DFT results

ThSc2Mg (P4/mmm)
functional: DFT-r2SCAN
formation energy: 0.0 eV/atom

Y2MgSn2 (P4/mbm)
functional: r2SCAN with spin-orbit coupling
signed inversion gap at the r2SCAN level (positive if normal, negative if inverted): -0.72 eV

Cd3Te2Se (Cc)
functional: r2SCAN+rVV10
mass density: 5.74 g/cm3
ΔE vs. competing phases: 7 meV/atom
cohesive energy of the solid: 2.53 eV/atom

Cu2ZnSnS4 (I-4)
functional: strained cells' stresses (r2SCAN)
longitudinal (P-wave) modulus fed into AMSET: 120 GPa

Pt4Ag (R-3m)
functional: r2SCAN, intrinsic part, bands filled at 300 K
collinear spin Hall conductivity from r2SCAN with spins parallel to the spin current: 324 ħ/e S/cm
intrinsic spin Hall conductivity calculated with r²SCAN: 1710 ħ/e S/cm

HfNb2C2 (Immm)
functional: DFT-r2SCAN
formation energy: -0.7 eV/atom

ZnHfN2 (P3m1)
functional: Boltzmann equation in the hybrid HSE06
proportion of lattice thermal conductivity due to interband phonon tunnelling at room temperature (Boltzmann transport, HSE06): 2.04 %
anisotropy factor κ_lat(max)/κ_lat(min) at room temperature from the BTE with the HSE06 hybrid functional: 1.16
HSE06-BTE phonon thermal conductivity at room temperature, minimised over all directions: 9.11 W/(m·K)
mode-averaged phonon linewidth normalized by frequency at room temperature with the HSE06 hybrid functional: 2.9 %
HSE06-BTE ⟨κl⟩ at room temperature: 10.10 W/(m·K)

Ti2PdC (P63/mmc)
functional: DFT-r2SCAN
formation energy: -0.8 eV/atom